Simulation summary

PBEsol on r²SCAN geometries predicts that amorphous Ru50Zr50 with one added In atom (starting positions at the largest voids, after relaxation, mean over sites) (remark: the same calculation in r2SCAN missed its lab check; a learned potential made the glass; a lower path may be missing; some hops end in hardly any well; single hops understate the barrier to diffusion) has a lowest single-hop migration barrier of 1.75 eV.
harmonic transition-state theory on r²SCAN+rVV10//rev-vdW-DF2 predicts that the reaction Pt(MeCp)(CH2)(CH3)2* → Pt(MeCp)(CH3)2* + CH2* on Si-terminated PtSi(011) (axes b < a < c) (remark: the same calculation in rev-vdW-DF2 missed its lab check on barriers) has a log₁₀ of the forward rate constant kf (s⁻¹) at 200 °C of 6.3, a log₁₀ of the forward rate constant kf (s⁻¹) at 300 °C of 7.5, a log₁₀ of the forward rate constant kf (s⁻¹) at 400 °C of 8.4 and a log10 of the reverse reaction rate per site in s⁻¹ at unit coverages and 300 °C of 5.7.